compound & system & functional & remark & IR intensity per cell with the field normal to the surface [km/mol] \\
\hline
α-cristobalite SiO2(101) with 4.9 single silanols per nm² & band of the O-H stretch of weakly hydrogen-bonded OH bonded to Si (one mode per cell) at the reacting site after the step O-SiMe3* + Sn(NMe2)4 → O-Sn(NMe2)3* + SiMe3(NMe2) (earlier: SiMe3(NMe2) binds at O-H and loses NMe2 as HNMe2), 1.6 nm² cell & r2SCAN+rVV10 & not checked against measurements; the product may have lower forms & 5.0 \\
β-Si3N4(0001) (NH2: 6.0 nm⁻², NH: 6.0 nm⁻²) & band of the scissor of NH2 bonded to Si (one mode per cell) at the reacting site after the step N-MoCl4* + NH3 → N-MoCl3(NH2)* + HCl (earlier: MoCl5 binds at N-H and loses Cl as HCl; one surface proton had also moved), 1.5 nm² surface cell & GGA-PBEsol & not checked against measurements; the product may have lower forms & 18 \\